First-principles data

crystal & space group & case & theory & remark & result & experimental value \\
\hline
barium nickel fluoride & Cmc21, no. 36 & - & HSE06 & - & maximum spin magnetic moment on a single atom 1.798 Bohr magnetons & ordered moment 1.96 μB (orthorhombic, for Ni, 4.2 K) \\
HfNiAs2 & - & (100) thin film, about 10 Å thick (on the ordered crystal's own axes), with Sb for the outermost As & HSEsol & - & work function Φ 4.41 eV & - \\
CoScP & P31m, no. 157 & neutral Co on the Sc site (Co_{Sc}), 27-atom cell, from the pure elements & rMS-RPBEl & doubtful: it includes the strain energy of another functional's geometry & formation enthalpy 2.76 eV & - \\
BiSnAuPd & P3m1, no. 156 & neutral Au on the Pd site (Au_{Pd}), 36-atom cell & PBEsol & - & density of states within about 0.4 eV of the Fermi energy 0.441 states/eV per atom & - \\
HfLi2Na2O4 & C2/m, no. 12 & - & DSH & - & theoretical maximum gap around the Fermi energy 6.634 eV; theoretical occupied-unoccupied gap 6.634 eV & - \\
GaZnPdSr & R3m, no. 160 & - & HISS & - & density of states within about 0.4 eV of the Fermi energy 0.337 states/eV per atom & - \\
antiperovskite SnCa3O & - & C substitutional on O (C_{O}), 1 in 8 & TM & doubtful: the moment doesn't fit the electron count, so bands are partly filled on this k-mesh & net μ_spin per cell 1.22 Bohr magnetons; maximum spin magnetic moment on a single atom 0.132 Bohr magnetons & - \\
rock-salt lutetium monoselenide & - & - & PBEsol & - & K0 94 GPa & - \\
Al4Pd5Ta & P4/mmm, no. 123 & (101) facet, 11.6 Å film & r2SCAN & - & surface energy σ 1.93 J/m^2 & - \\
Y8C2SeS3 & C2/m, no. 12 & - & PET-OMAD-S (machine-learned potential) & - & transverse acoustic velocity vT in polycrystalline form 3.013 km/s; elastic Debye temperature θD 352.7 K & - \\
TaRhCoZn & I-4m2 & - & r2SCAN & - & cell parameter a 4.018 Å; c-axis length 6.730 Å; density 12.48 g/cc; mean nearest-neighbour distance 2.620 Å; shortest interatomic distance 2.620 Å & - \\
Bi2GaZr3TaHf2 & Amm2, no. 38 & - & WC & doubtful: it includes the strain energy of another functional's geometry & Hf3Zr3GaBi2–Ta3Zr3GaBi2 mixing energy (P-62m endmembers as reference) -3.512 meV atom⁻¹ & - \\